First-principles data

RPBE predicts that the Σ9 (114)[1-10] symmetric tilt grain boundary in fluorite CoSi2 (remark: not checked against measurements; may include another fault beside the boundary; a lower structure may exist) has a grain boundary energy of 1.036 J/m^2. GGA-PBEsol gives the Σ99(557)[1-10] symmetric tilt CSL boundary in face-centred cubic Al (remark: the same calculation in r2SCAN missed its lab check) a grain boundary energy of 0.446 J/m^2. r²SCAN gives the Σ9 (221)[1-10] symmetric tilt grain boundary in rock-salt ZrN (remark: not checked against measurements) a grain boundary energy of 2.142 J/m^2 and an excess volume per unit area of 0.57 angstrom. GGA-PBEsol gives a symmetric Σ33 (714) [11-2] tilt boundary in bcc tantalum (remark: the same calculation in r2SCAN missed its lab check; may depend on the cell's size) a grain boundary energy of 1.449 J/m^2. GGA-PBEsol predicts that the asymmetric 38.8° grain boundary (-8 -11 10)/(16 -5 -2) (Σ95) in fcc Cu (remark: not checked against measurements; sensitive to the k-points) has a grain boundary energy of 1.1 J/m^2. GGA-PBEsol gives the rock-salt TaC Σ17 (410)[001] symmetric tilt grain boundary (remark: not checked against measurements) a grain boundary energy of 2.610 J/m^2. GGA-PBEsol gives the (112)[1-10] symmetric tilt GB in C11b-structured MoSi₂ (remark: not checked against measurements) a grain boundary energy of 1.715 J/m^2. r²SCAN predicts that the asymmetric 48.9° grain boundary (1 -4 0)/(-10 -2 7) (Σ51) in CsCl-type ScAl (remark: not checked against measurements; a lower structure may exist; may depend on the cell's size) has a grain boundary energy of 0.73 J/m^2. r²SCAN gives the boundary in a bicrystal of AlB₂-type TiB₂ twinned on (21-32) (remark: not checked against measurements) a grain boundary energy of 3.618 J/m^2 and an excess volume per unit area of 0.26 angstrom. RPBE predicts that the Σ57(774)[1-10] STGB in bcc W (remark: the same calculation in r2SCAN missed its lab check) has a grain boundary energy of 2.610 J/m^2. r²SCAN gives the (21-33) twin boundary in hexagonal close-packed ruthenium (remark: this method missed its lab check) a grain boundary energy of 1.919 J/m^2 and an excess volume per unit area of 0.26 angstrom. r²SCAN gives the twin boundary on (012) in C54 TiSi₂ (with a the shortest axis and c the longest) (remark: not checked against measurements) a grain boundary energy of 1.389 J/m^2 and an excess volume per unit area of 0.17 angstrom. HSE06 gives the Σ3 (111)[1-10] symmetric tilt grain boundary in diamond-cubic Ge (remark: not checked against measurements) a grain boundary energy of 0.036 J/m^2. r²SCAN predicts that the Σ7 (321)[-111] symmetric tilt grain boundary in CsCl-type RhAl (remark: not checked against measurements) has a grain boundary energy of 1.341 J/m^2 and an excess volume per unit area of 0.37 angstrom. GGA-PBEsol gives the bcc Mo Σ13(320)[001] symmetric tilt GB (remark: the same calculation in r2SCAN missed its lab check) a grain boundary energy of 1.874 J/m^2. r²SCAN predicts that the Σ55 (9-52)[11-2] symmetric tilt grain boundary in bcc Nb (remark: this method missed its lab check) has a grain boundary energy of 1.246 J/m^2 and an excess volume per unit area of 0.16 angstrom. RPBE gives the asymmetric 61.9° grain boundary (1 -5 5)/(-7 -1 1) (Σ17) in fcc Au (remark: not checked against measurements) a grain boundary energy of 0.23 J/m^2. r²SCAN gives an asymmetric grain boundary in MnP-type RhSi with boundary planes (1 -2 0) and (-1 -4 2) and a misorientation angle of 67° (remark: not checked against measurements) a grain boundary energy of 0.97 J/m^2. GGA-PBEsol predicts that (20-21)[1-210] symmetric tilt grain boundary in hcp Hf (remark: the same calculation in r2SCAN missed its lab check) has a grain boundary energy of 0.542 J/m^2. r²SCAN gives the Σ = 3 (22-1)/(001) asymmetrical tilt boundary about [1-10] in silicon with the diamond cubic structure (remark: not checked against measurements) a grain boundary energy of 0.642 J/m^2 and an excess volume per unit area of 0.10 angstrom. GGA-PBEsol gives the Σ9 (221)[1-10] symmetric tilt grain boundary in rock-salt TiN (remark: not checked against measurements) a grain boundary energy of 2.474 J/m^2. RPBE gives a (113) twin in NiSi (MnP prototype) (remark: not checked against measurements) a grain boundary energy of 0.875 J/m^2. RPBE predicts that the Σ7 (321)[-111] symmetric tilt grain boundary in fcc Ag (remark: the same calculation in r2SCAN missed its lab check) has a grain boundary energy of 0.422 J/m^2. RPBE gives the Σ7 (321)[-111] symmetric tilt grain boundary in bcc Fe (remark: the same calculation in r2SCAN missed its lab check) a grain boundary energy of 1.401 J/m^2. r²SCAN gives the Σ7 (321)[-111] symmetric tilt grain boundary in fluorite NiSi2 (remark: not checked against measurements) a grain boundary energy of 0.98 J/m^2 and an excess volume per unit area of 0.40 angstrom. GGA-PBEsol predicts that an asymmetric 78-degree grain boundary with boundary planes (-7 -4 5) and (-8 -1 -5) in theta-phase CuAl₂ (remark: not checked against measurements; sensitive to the k-points) has a grain boundary energy of 0.55 J/m^2. GGA-PBEsol gives a (42-61) twin in MoP (WC prototype) (remark: not checked against measurements) a grain boundary energy of 1.857 J/m^2. RPBE gives the (32-52) twin boundary in WC-type WC (remark: not checked against measurements) a grain boundary energy of 3.370 J/m^2. r²SCAN gives the asymmetric 41.0° grain boundary (1 -11 7)/(3 -3 1) (Σ57) in fcc Ir (remark: not checked against measurements) a grain boundary energy of 1.79 J/m^2. r²SCAN predicts that the Σ83 (735)[11-2] symmetric tilt grain boundary in fcc Rh (remark: this method missed its lab check) has a grain boundary energy of 1.398 J/m^2 and an excess volume per unit area of 0.28 angstrom. HSE06 gives the Σ11 (332)[1-10] symmetric tilt grain boundary in rock-salt MgO (remark: not checked against measurements) a grain boundary energy of 2.250 J/m^2. r²SCAN gives the (20-21)[1-210] symmetric tilt grain boundary in hcp Re (remark: this method missed its lab check) a grain boundary energy of 0.938 J/m^2 and an excess volume per unit area of 0.08 angstrom.